With HSE06 (partly with r2SCAN force constants) + T-matrix and Boltzmann transport, we obtain for Ba on Al's site in wurtzite AlN (space group P63mc) (charge -1, no free-carrier scattering, 1e20 defects/cm³, averaged over directions) (remark: the same calculation in r2SCAN missed its lab check on dopants that give free carriers; the defect's scattering is probably a little low; from a small supercell, whose images affect the defect strongly) a lattice thermal conductivity κL at 200 K of 124 W/m-K, a lattice thermal conductivity κL at 400 K of 84.2 W/m-K and a lattice thermal conductivity κL at 600 K of 64.3 W/m-K.
With HSE06 (partly with r2SCAN force constants) + T-matrix and Boltzmann transport, we obtain for the B_Si defect in beta-SiC (defect charge -1, concentration 1e20 cm⁻³, carrier-phonon scattering not included) (remark: the same calculation in r2SCAN missed its lab check on dopants that give free carriers; the defect's scattering is probably a little low) a lattice thermal conductivity κL at 200 K of 759 W/m-K, a lattice thermal conductivity κL at 400 K of 309 W/m-K and a lattice thermal conductivity κL at 600 K of 197 W/m-K.
With r2SCAN + T-matrix and Boltzmann transport, we obtain for Si on P's site in zinc-blende BP (space group F-43m) (charge -1, no free-carrier scattering, 1e20 defects/cm³) (remark: this method missed its lab check on dopants that give free carriers; the change in the bonds probably reaches beyond the atoms calculated) a lattice thermal conductivity κL at 200 K of 848 W/m-K, a lattice thermal conductivity κL at 400 K of 299 W/m-K and a lattice thermal conductivity κL at 600 K of 182 W/m-K.
Calculations on the Fe_i defect in β-Ga2O3 (space group #12) (orientation-averaged, defect charge +1, spin moment 3 μB, concentration 1·10²⁰ cm⁻³, neglecting scattering by free electrons and holes) with HSE06 (partly with r2SCAN force constants) + T-matrix and Boltzmann transport (remark: the same calculation in r2SCAN missed its lab check on dopants that give free carriers; the defect's scattering is probably a little low; leaves out scattering by the defect's spin or reorientation; rough, as an atom is too loosely held to be harmonic) yield a lattice thermal conductivity κL at 200 K of 18.3 W/m-K, a lattice thermal conductivity κL at 400 K of 9.50 W/m-K and a lattice thermal conductivity κL at 600 K of 6.58 W/m-K.